Computed values

r2SCAN run on trigonal Al6Au3Co (P3m1, #156) finished: ħω_p (intraband, unscreened) = 4.71 eV, minimum Drude plasma frequency over polarization directions = 2.89 eV, lowest plasmon frequency = 16.88 eV, solar absorptance at zero transmittance = 44 %, VLT (10 nm film) = 18 %, width of the hyperbolic frequency range = 0.08 eV